Computed values

[DFT-r2SCAN] Ca2MgMn2P2O2 (I4/mmm): formation energy = -1.89 eV/atom
[DFT-r2SCAN] LaSc2Ge3 (lanthanum scandium germanide) (P21, monoclinic): volume = 22.0 Å³/atom